Computed values

compound, space group, system, method, remark, result
Ir, "Fm-3m, #225", "pair of carbon and nitrogen interstitials, 108-site cell, d(C–N) = 3.36 Å, 1 host neighbor in common, CN(C–Ir) = 6, CN(N–Ir) = 4", RPBE on rescaled r²SCAN geometries, not checked against measurements; may not be converged with the cell's size, binding energy Eb (positive values indicate an attractive interaction) -0.172 eV
one Na atom on free-standing graphene with a six-atom hole (one ring) whose 6 rim atoms are replaced by N, -, -, RPBE on r²SCAN+rVV10 geometries, the same calculation in r2SCAN+rVV10 missed its lab check, "binding energy at the most stable site, relative to the free atom (positive = bound) 4.11 eV; energy at the most stable site relative to an adatom on the pristine sheet -3.67 eV"
one Na atom on a free-standing 1H-MoTe2 sheet with an isolated Mo vacancy, -, -, RPBE on r²SCAN+rVV10 geometries, the same calculation in r2SCAN+rVV10 missed its lab check, "binding energy at the most stable site, relative to the free atom (positive = bound) 1.55 eV; energy at the penetration transition state, referenced to the free atom -0.19 eV; energy at the most stable site relative to an adatom on the pristine sheet -1.02 eV; relative energy of the pass-through transition state (zero: adatom on pristine sheet) 0.34 eV"
one aluminum atom on a free-standing graphene sheet with a double-vacancy defect, -, -, RPBE on r²SCAN+rVV10 geometries, the same calculation in r2SCAN+rVV10 missed its lab check, "binding energy at the most stable site, relative to the free atom (positive = bound) 4.13 eV; energy at the penetration transition state, referenced to the free atom -1.33 eV; energy at the most stable site relative to an adatom on the pristine sheet -3.48 eV; relative energy of the pass-through transition state (zero: adatom on pristine sheet) -0.68 eV"